Computed values

[transition-state theory on r²SCAN+rVV10] 4H-SiC(0001), with one F on each top Si atom, etch step (*C)3SiF + HF(g) → (*C)2SiF2 + *CH (HF breaking the Si-C back bond), 0.98 nm² cell (remark: this method missed its lab check on barriers; on the hexagonally stacked one of this polytype's two terraces): decadic logarithm of the barrier-crossing frequency per vacant site in s⁻¹ from the gas at 1 Torr and 25 °C = -38.0, decadic logarithm of the barrier-crossing frequency per vacant site in s⁻¹ from the gas at 1 Torr and 250 °C = -20.8, decadic logarithm of the barrier-crossing frequency per vacant site in s⁻¹ from the gas at 1 Torr and 600 °C = -11.5, log10 of the forward rate constant (s⁻¹) at 25 °C, starting from the adsorbed reactant = -31.4
[ωB97M-V/C-PCM//B3LYP-D4 with no outer waters] the aqueous equilibrium [CoF5(H2O)]²⁻ + F⁻ ⇌ [CoF6]³⁻ + H2O (remark: the same calculation in ωB97M-V/SMD missed its lab check; a species may have a lower form): log stability constant (log₁₀ K) at 25 °C = 3.6
[a collision-limit estimate on ωB97M(2)//PBE0-D3(BJ)] gas-phase reaction SiCl2(py) → SiCl2 + pyridine, py: pyridine (remark: not checked against measurements): upper bound on log10(k∞/s⁻¹) at 200 °C = 7.1, upper bound on log10(k∞/s⁻¹) at 300 °C = 9.1, upper bound on log10(k∞/s⁻¹) at 400 °C = 10.5
[binary-encounter-Bethe (BEB) theory on Hartree-Fock orbitals with an ωB97M-V threshold] gaseous AlH3(py), name: trihydrido(pyridine)aluminium (remark: not checked against measurements): electron-impact TICS at 70 eV = 15.7 Å², electron-impact TICS at 100 eV = 15.1 Å², electron-impact TICS at 200 eV = 11.8 Å², electron-impact TICS at 500 eV = 6.82 Å², electron-impact TICS at 1000 eV = 4.12 Å²